We ran BLYP on MnCs₂Cl₅Br (I4mm, tetragonal) (spin-parallel state) and found that its maximum site-projected spin moment is 2.924 μ_B. When GaNiF₅ (Immm, orthorhombic) is calculated with HLE17, the maximum site-projected spin moment is 1.765 μ_B.